Simulation summary

We ran PBEsol+DMFT on PtV2Si2(100) surface in P4/mbm (6.2 Å thin film) and found that its largest lasting moment of a d shell in the paramagnet is 0.461 μB, its largest instantaneous moment of a d shell is 1.984 μB and its mass enhancement of the quasiparticles is 1.441.
When Ir2RuZr in P4/mmm is calculated with PBEsol+DMFT, the largest lasting moment of a d shell in the paramagnet is 0.210 μB, the largest instantaneous moment of a d shell is 1.542 μB and the mass enhancement of the quasiparticles is 1.104.
When a neutral Sc-on-Mn antisite (ScMn) in AlMnScS4 in Imma (28-atom simulation cell) is calculated with PBEsol+DMFT, the largest lasting moment of a d shell in the paramagnet is 4.753 μB and the largest instantaneous moment of a d shell is 4.779 μB.
When N-site C (CN) (next to 6 Nb) in Nb2Ta3N5 in P-6m2 (doped with 20% carbon) is calculated with PBEsol+DMFT, the largest lasting moment of a d shell in the paramagnet is 0.045 μB and the largest instantaneous moment of a d shell is 1.624 μB.
When ZnNi6Mn in P-6m2 is calculated with PBEsol+DMFT, the largest lasting moment of a d shell in the paramagnet is 3.453 μB and the largest instantaneous moment of a d shell is 3.630 μB.
When RhFeBaP2 in I-4m2 is calculated with PBEsol+DMFT, the largest lasting moment of a d shell in the paramagnet is 0.188 μB and the largest instantaneous moment of a d shell is 1.753 μB.
We ran PBEsol+DMFT on In4Ni2MgCa in Amm2 and found that its largest lasting moment of a d shell in the paramagnet is 0.037 μB and its largest instantaneous moment of a d shell is 0.925 μB.
We ran PBEsol+DMFT on a neutral Al vacancy (VAl) in Al3FeLa3Si2 in P31m (27-atom simulation cell) (remark: doubtful: the cells may differ in a second way, such as a distortion that only some of them made, so their differences needn't come from the stated change) and found that its largest lasting moment of a d shell in the paramagnet is 1.365 μB and its largest instantaneous moment of a d shell is 2.133 μB.
We ran PBEsol+DMFT on the (010) surface of CuMnBiSe3 in P21/m (7.8 Å film) (remark: not the ground state) and found that its largest lasting moment of a d shell in the paramagnet is 4.768 μB and its largest instantaneous moment of a d shell is 4.793 μB.
When L12 Ir3Ti in Pm-3m is calculated with PBEsol+DMFT, the largest lasting moment of a d shell in the paramagnet is 0.069 μB and the largest instantaneous moment of a d shell is 1.565 μB.
When CuPdPtCo in P4mm is calculated with PBEsol+DMFT, the largest lasting moment of a d shell in the paramagnet is 1.761 μB and the largest instantaneous moment of a d shell is 1.953 μB.
When a neutral O interstitial in BaNiSe2O8 in R-3 (36-atom cell) is calculated with PBEsol+DMFT, the largest lasting moment of a d shell in the paramagnet is 1.885 μB and the largest instantaneous moment of a d shell is 1.918 μB.
We ran PBEsol+DMFT on HfCoGe in P-62m and found that its largest lasting moment of a d shell in the paramagnet is 0.446 μB, its largest instantaneous moment of a d shell is 1.486 μB and its mass enhancement of the quasiparticles is 1.651.
We ran PBEsol+DMFT on a neutral Cl interstitial in Tl2MnCl2Br4 in I4/mmm (36-atom cell) and found that its largest lasting moment of a d shell in the paramagnet is 3.382 μB and its largest instantaneous moment of a d shell is 3.583 μB.
When Rh3FeSc4(100) surface in I4/mmm (4.5 Å thin film) is calculated with PBEsol+DMFT, the largest lasting moment of a d shell in the paramagnet is 1.724 μB, the largest instantaneous moment of a d shell is 2.211 μB and the mass enhancement of the quasiparticles is 2.783.
We ran PBEsol+DMFT on ZnCoIr2 in Cm and found that its largest lasting moment of a d shell in the paramagnet is 0.873 μB and its largest instantaneous moment of a d shell is 1.613 μB.
We ran PBEsol+DMFT on Ni2PdFeN in P4/mmm and found that its largest lasting moment of a d shell in the paramagnet is 2.544 μB and its largest instantaneous moment of a d shell is 2.773 μB.
We ran PBEsol+DMFT on VCsSSe2(010) surface in P-1 (6.6 Å thin film) and found that its largest lasting moment of a d shell in the paramagnet is 0.139 μB, its largest instantaneous moment of a d shell is 1.732 μB and its mass enhancement of the quasiparticles is 1.150.
When FePt2Pd2Ni3 in P2/m is calculated with PBEsol+DMFT, the largest lasting moment of a d shell in the paramagnet is 2.946 μB and the largest instantaneous moment of a d shell is 3.067 μB.
When FeYF6 in C2/m is calculated with PBEsol+DMFT, the largest lasting moment of a d shell in the paramagnet is 4.804 μB and the largest instantaneous moment of a d shell is 4.822 μB.
When Ni-site Mg (MgNi) in cubic perovskite strontium nickelate (on 1 of 8 sublattice sites) is calculated with PBEsol+DMFT, the largest lasting moment of a d shell in the paramagnet is 0.169 μB and the largest instantaneous moment of a d shell is 1.247 μB.
We ran PBEsol+DMFT on the (0001) surface of VSn2 in P6222 (12.1 Å film) and found that its largest lasting moment of a d shell in the paramagnet is 2.914 μB and its largest instantaneous moment of a d shell is 3.253 μB.
When the (001) surface of ZrCo4P2 in P42/mnm (3.5 Å film) is calculated with PBEsol+DMFT, the largest lasting moment of a d shell in the paramagnet is 0.513 μB and the largest instantaneous moment of a d shell is 1.496 μB.
We ran PBEsol+DMFT on a neutral Hf vacancy in HfZr2V2N5 in R-3m (40-atom cell) and found that its largest lasting moment of a d shell in the paramagnet is 0.837 μB and its largest instantaneous moment of a d shell is 1.903 μB.
We ran PBEsol+DMFT on Bi substituting for Se (next to 3 In and 1 Mg) in MgMnIn4Se8 in R3m (1 in 16) (remark: not the ground state) and found that its largest lasting moment of a d shell in the paramagnet is 4.496 μB and its largest instantaneous moment of a d shell is 4.538 μB.
We ran PBEsol+DMFT on Ru substituting for Fe (10-fold site) in Fe2Te in P-3m1 (1 in 16) and found that its largest lasting moment of a d shell in the paramagnet is 2.252 μB and its largest instantaneous moment of a d shell is 2.570 μB.
When a neutral Pt-on-Mg antisite in Mg2Pt9Ni in P4/mmm (48-atom cell) is calculated with PBEsol+DMFT, the largest lasting moment of a d shell in the paramagnet is 0.481 μB and the largest instantaneous moment of a d shell is 1.056 μB.
When Pt2PdF9 in P321 is calculated with PBEsol+DMFT, the largest lasting moment of a d shell in the paramagnet is 1.625 μB, the largest instantaneous moment of a d shell is 1.800 μB and the mass enhancement of the quasiparticles is 1.995.
We ran PBEsol+DMFT on Mn2B in I4/mcm and found that its largest lasting moment of a d shell in the paramagnet is 0.354 μB and its largest instantaneous moment of a d shell is 1.976 μB.
We ran PBEsol+DMFT on a neutral Mn interstitial in Mn2SnS6 in C2/m (27-atom cell) and found that its largest lasting moment of a d shell in the paramagnet is 4.553 μB and its largest instantaneous moment of a d shell is 4.603 μB.
We ran PBEsol+DMFT on TaCo2In in Fm-3m and found that its largest lasting moment of a d shell in the paramagnet is 0.567 μB and its largest instantaneous moment of a d shell is 1.484 μB.
We ran PBEsol+DMFT on a neutral Co-on-Zr antisite in ZrCo5 in F-43m (24-atom cell) and found that its largest lasting moment of a d shell in the paramagnet is 1.431 μB and its largest instantaneous moment of a d shell is 1.816 μB.